Computed values

monoclinic SiGe₂P₄ [#11]; r²SCAN (remark: doubtful: it includes the strain energy of another functional's geometry); alloy formation enthalpy from the P63/m parent compounds Si₃P₄ and Ge₃P₄ 5.985 meV per atom
YSc4AlN6 [C2/m]; GGA-PBE (remark: doubtful: the gap is so narrow that the bands may be inverted); CBM effective mass 0.26 m₀